r²SCAN gives a neutral Ti-on-Mg antisite (4-fold site) in Mg4HfTiO8 [C2/m] (28-atom cell) (remark: doubtful) a net magnetic moment of the simulation cell (spin only) of 0.071 Bohr magnetons.

GGA-PBEsol gives a neutral gallium-site vacancy (VGa) (site 2 of 6) in Ga6N5P [No. 8] (24-atom cell) (remark: doubtful: the moment doesn't fit the electron count, so bands are partly filled on this k-mesh) a net magnetic moment of the simulation cell (spin only) of 1.968 Bohr magnetons and a max. atomic spin moment ms of 0.433 Bohr magnetons.